| compound | symmetry | system | theory | remark | result |
|---|---|---|---|---|---|
| HfZrO4 | Pc | Fe on Hf's site, polar orthorhombic phase, Hf and Zr in alternate (001) planes, charge -1, spin 5/2, about C1 symmetry, nucleus: Zr with 7 O at 2.02 to 2.29 Å, 3.59 Å from the atom with the most spin | r2SCAN on HSE06 geometries | hardly checked against measurements for such a metal; the isotropic part is numerically unsure by about 3 MHz; the isotropic part lacks core polarization; in a test radical the isotropic part was over 25% off the all-electron value | a<sub>iso</sub>(⁹¹Zr) -1.50 MHz |
| copper dialuminide (CuAl<sub>2</sub>) | I4/mcm, tetragonal | unsupported Ø 1.48 nm nanowire with [100] axial orientation, made, 72-atom Al<sub>48</sub>Cu<sub>24</sub> repeat unit, axial transport at 300 K | r²SCAN | not checked against measurements; partly reconstructed from the ideal cut; the k-mesh may miscount a channel | ballistic conductance G with a rigid -0.2 eV shift of the Fermi level 11.0 G₀; ballistic conductance G with a rigid -0.1 eV shift of the Fermi level 11.1 G₀; ballistic conductance G with a rigid +0.1 eV shift of the Fermi level 11.8 G₀; ballistic conductance G with a rigid +0.2 eV shift of the Fermi level 10.0 G₀ |
| reaction MoCl<sub>4</sub>* + Si* → MoCl<sub>3</sub>* + SiCl* on Si-terminated tetragonal MoSi<sub>2</sub>(112) | - | - | harmonic transition-state theory on r2SCAN+rVV10//rev-vdW-DF2 | the same calculation in rev-vdW-DF2 missed its lab check on barriers; the surface itself rearranges | base-10 logarithm of the per-site forward rate constant in s⁻¹ at 200 °C and unit coverages 1.7; base-10 logarithm of the per-site forward rate constant in s⁻¹ at 300 °C and unit coverages 3.5; base-10 logarithm of the per-site forward rate constant in s⁻¹ at 400 °C and unit coverages 4.8; common logarithm of the rate constant of the back reaction in s⁻¹ per site, at 300 °C and unit coverages -10.3 |
| the gas-phase reaction Zr(OMe)4 + HF → ZrF(OMe)3 + MeOH | - | - | transition-state theory on ωB97M-V//PBE0-D3(BJ) | not checked against measurements; the reactants first form a complex; the barrier from the reactants' complex may be much higher; at the collision or kT/h limit | base-10 logarithm of the per-molecule reaction rate in s⁻¹ at 300 °C and p(co-reactant) = 100 Pa 6.9 |